compound & symmetry & case & functional & Bader charge of Sc (ground state) [e] & change in the Bader charge of Sc (from the perfect crystal) [e] \\
\hline
cubic scandium oxide & Ia$\bar{3}$ & Mg$_{\mathrm{Sc}}$–N$_{\mathrm{O}}$ complex, charge 0, on the Sc site with 6 O at 2.08 to 2.16 Å, atom: Sc with 1 N at 2.04 Å and 5 O at 2.05 to 2.13 Å, 2.0 Å from the defect & r²SCAN & 1.98 & -0.09 \\